Simulation summary

Calculations on a copper interstitial defect neighboring zirconium incorporated on the hafnium sublattice in baddeleyite-type HfO2 (charge 0, spin 1/2, about C1 symmetry, nucleus: O with 3 Hf at 2.12 to 2.22 Å and 1 Zr at 2.32 Å, 2.32 Å from the atom with the most spin) with HSE06 (remark: this charge is never the stable one) yield a principal ¹⁷O hyperfine value (smallest in size) of -3.81 MHz, a principal ¹⁷O hyperfine value (middle in size) of -4.20 MHz, a principal ¹⁷O hyperfine value (largest in size) of -24.6 MHz and a core-polarization part of the isotropic ¹⁷O hyperfine coupling of 4.92 MHz.
With HSE06, we obtain for interstitial H next to interstitial H in theta-Al2O3 in C2/m (charge -1, spin 1/2, about C1 symmetry, nucleus: O with 3 Al at 1.76 to 1.83 Å, 2.53 Å from the atom with the most spin) (remark: this charge is never the stable one) a principal ¹⁷O hyperfine value (smallest in size) of -24.5 MHz, a principal ¹⁷O hyperfine value (middle in size) of -24.6 MHz, a principal ¹⁷O hyperfine value (largest in size) of -43.7 MHz and a core-polarization part of the isotropic ¹⁷O hyperfine coupling of 4.52 MHz.
With HSE06, we obtain for aluminum incorporated on the yttrium sublattice in C-type Y2O3 (charge +1, spin 1/2, on the Y site with 6 O at a mean 2.28 Å, about C1 symmetry, nucleus: O with 1 Al at 1.87 Å and 3 Y at 2.39 to 2.57 Å, 2.77 Å from the atom with the most spin) a principal ¹⁷O hyperfine value (smallest in size) of 4.06 MHz, a principal ¹⁷O hyperfine value (middle in size) of 4.40 MHz, a principal ¹⁷O hyperfine value (largest in size) of -38.3 MHz and a core-polarization part of the isotropic ¹⁷O hyperfine coupling of 12.0 MHz.
Calculations on S on O's site next to a vacancy of Si in alpha-quartz SiO2 in P3221 (charge +1, spin 1/2, about C1 symmetry, nucleus: O with 1 S at 1.57 Å and 1 Si at 1.66 Å, 1.57 Å from the atom with the most spin) with HSE06 (remark: this charge is never the stable one) yield a principal ¹⁷O hyperfine value (smallest in size) of 9.58 MHz, a principal ¹⁷O hyperfine value (middle in size) of 10.4 MHz, a principal ¹⁷O hyperfine value (largest in size) of -22.9 MHz and a core-polarization part of the isotropic ¹⁷O hyperfine coupling of 7.76 MHz.
Calculations on niobium incorporated on the zirconium sublattice neighboring lanthanum incorporated on the zirconium sublattice in monoclinic ZrO2 (charge -1, spin 1/2, about C1 symmetry, nucleus: O with 1 Zr at 2.02 Å, 1 Nb at 2.03 Å and 1 La at 2.41 Å, 2.03 Å from the atom with the most spin) with HSE06 yield a principal ¹⁷O hyperfine value (smallest in size) of -4.59 MHz, a principal ¹⁷O hyperfine value (middle in size) of 7.32 MHz, a principal ¹⁷O hyperfine value (largest in size) of 8.51 MHz and a core-polarization part of the isotropic ¹⁷O hyperfine coupling of 1.37 MHz.
With HSE06, we obtain for palladium incorporated on the gallium sublattice in monoclinic Ga2O3 (charge -1, spin 1, on the Ga site with 6 O at a mean 2.00 Å, about Cs symmetry, nucleus: O with 3 Ga at 1.84 to 2.03 Å and 1 Pd at 2.17 Å, 2.17 Å from the atom with the most spin, mean of 3 alike) a principal ¹⁷O hyperfine value (smallest in size) of -24.3 MHz, a principal ¹⁷O hyperfine value (middle in size) of -24.4 MHz, a principal ¹⁷O hyperfine value (largest in size) of -47.0 MHz and a core-polarization part of the isotropic ¹⁷O hyperfine coupling of 5.62 MHz.
Calculations on titanium incorporated on the hafnium sublattice neighboring lanthanum incorporated on the hafnium sublattice in ordered Hf0.5Zr0.5O2 in Pc, monoclinic (polar orthorhombic phase, Hf and Zr in alternate (001) planes, charge 0, spin 1/2, about C1 symmetry, nucleus: O with 1 Hf at 2.13 Å, 1 Ti at 2.16 Å, 1 O at 2.23 Å and 1 Zr at 2.26 Å, with the most spin) with HSE06 (remark: a lower, rearranged state exists) yield a principal ¹⁷O hyperfine value (smallest in size) of 33.8 MHz, a principal ¹⁷O hyperfine value (middle in size) of 36.1 MHz, a principal ¹⁷O hyperfine value (largest in size) of -258 MHz and a core-polarization part of the isotropic ¹⁷O hyperfine coupling of 84.7 MHz.
Calculations on vanadium incorporated on the titanium sublattice in tetragonal SrTiO3 in I4/mcm, tetragonal (charge -1, spin 1, about C1 symmetry, nucleus: O with 1 Ti at 1.93 Å, 1 V at 1.96 Å and 4 Sr at 2.68 to 2.81 Å, 1.96 Å from the atom with the most spin) with HSE06 (remark: some of the distortion may be the host's own) yield a principal ¹⁷O hyperfine value (smallest in size) of 0.00 MHz, a principal ¹⁷O hyperfine value (middle in size) of 4.30 MHz, a principal ¹⁷O hyperfine value (largest in size) of 6.00 MHz and a core-polarization part of the isotropic ¹⁷O hyperfine coupling of -0.41 MHz.